Crystal; Space group; System; Theory; Remark; Result
Y₈GeSe₃S₃; R3̄m; neutral Se-site vacancy (VSe), 30 atoms per supercell; HISS; -; density of states within about 0.4 eV of the Fermi level 0.373 states/eV per atom
Ca₂GaSi; Amm2; -; vdW-DF-cx; -; "density of states within about 0.2 eV of the Fermi level 0.332 states/eV per atom; mean Fermi velocity 4.212 10⁵ m/s"
Zn₄N₂HF; F222; -; PBEsol; doubtful: it relaxed to a cell whose proportions differ from the given one's by over 8%; energy of mixing from Zn2NF and Zn2NH in the I41/amd structure 11.62 meV/atom
VFeGa; -; (110)-oriented film, roughly 10 Å in thickness, outermost Ga sites occupied by Al; PBEsol; -; net magnetic moment 0.13 μB per atom
ordered FeGa₀.₂Al₀.₈; P4/mmm; -; HISS; -; "density of states within about 0.2 eV of the Fermi level 0.273 states/eV per atom; spin polarisation near the Fermi level -32.32 %; largest spin moment on one atom 2.508 μB"
ordered Ba₀.₅Ca₀.₅O(010) surface; Pnma; 9.2 Å thick; HSEsol; -; ionization potential 2.92 eV
PtPd₃Te₄Se₄; Cm; -; r²SCAN+D3(BJ); -; "density 8.444 g/cm³; mean distance to the nearest neighbour 2.598 Å; lattice constant a 9.974 Å; lattice constant b 7.803 Å; lattice constant c 8.359 Å; β of the conventional cell 125.9 °"
Fe₆Co(0001) surface; R3̄m; 17.0 Å thick; HISS; -; calculated band gap 0.00 eV
Co₄NiCu₂; R3̄m; -; PBEsol; -; "elastic constant C13 116.1 GPa; elastic constant C33 399.0 GPa; elastic constant C44 78.28 GPa; largest spin moment on one atom 1.650 μB; Poisson's ratio (Hill average) 0.306; longitudinal speed of sound in a polycrystal 6.083 km/s"
YPo; Fm3̄m; Bi-on-Po substitution (BiPo), dopant: Bi, 25%; PBEsol; -; density of states within about 0.4 eV of the Fermi level 0.557 states/eV per atom
NaAg₅As₂S₈; Pm; -; PBEsol; -; "onset of strong absorption (10 per μm) 1.633 eV; reflectance at 589 nm 25.90 %; refractive index at 589 nm 2.869; refractive index at 193 nm 2.206; extinction coefficient at 193 nm 1.274"
Ge₃S₂Se; P2₁/m; Te-on-S substitution (TeS) (site 2 of 2), 1 of 8 replaced; HISS; -; "calculated widest gap near the Fermi level 0.827 eV; calculated gap between filled and empty levels 0.827 eV"
Ta₅Al₃; Cmmm; Si-on-Al substitution (SiAl) (next to 4 Al and 8 Ta), 1 of 12 replaced; HSE06; -; substitution energy -0.25 eV
PbO₂(001) surface; Pnma; 5.6 Å thick; AM05; doubtful: it includes the strain energy of another functional's geometry; surface energy 1.28 J/m²
ScPd2Pb; Fm-3m; (110) surface, 4.7 Å film; PBEsol; -; density of states within about 0.2 eV of the Fermi level 0.650 states/eV per atom
Pd₆NiAu₂Sn₆; P3m1; -; LDA; -; density of states within about 0.4 eV of the Fermi level 0.407 states/eV per atom